Within r²SCAN, monoclinic Sc2Nb(001) surface (#12) (Sc-terminated, with ScNb beneath) is found to have an outer atoms move out from slab middle (Sc) of -0.16 Å.
Within r²SCAN, the (001) facet of tetragonal palladium(II) oxychloride (Pd2OCl2) (#141) (terminated by half a layer of Pd, with Cl beneath) is found to have an outer atoms move out from slab middle (Pd) of -1.15 Å.